According to HSE06-D3(BJ)//r2SCAN+rVV10, the reaction O-Co(iPr-amd)* + N2H4 → O-Co(NHNH2)* + HiPr-amd (co-reactant's ligand exchange; following O-H* + Co(iPr-amd)2 → O-Co(iPr-amd)* + HiPr-amd; the grafted Co is bonded to one O and one OH of the surface; iPr-amd = N,N'-diisopropylacetamidinato) on α-cristobalite SiO2(101) with 4.9 single silanols per nm² (1.63 nm² cell) (remark: not checked against measurements; the reference surface isn't in its lowest form; the reference surface relaxed to a lower form) has a ΔE<sub>ads</sub> before reaction (negative if bound) of -1.29 eV, a reaction energy from separated reactants to separated products of 0.67 eV, a reaction energy for the lowest-energy site found, between separated reactants and separated products of 0.55 eV, an energy of reaction from isolated reactants to adsorbed products, before any product desorbs of -1.08 eV and a product desorption energy of 1.75 eV.